First-principles data

## orthorhombic Ca₃MgSe₄ in Imm2
MACE-MPA-0 (machine-learned potential) results
remark: doubtful: the cell and its end members may not have kept one structure
energy of mixing from MgSe and CaSe in the P63mc structure: 37.83 meV/atom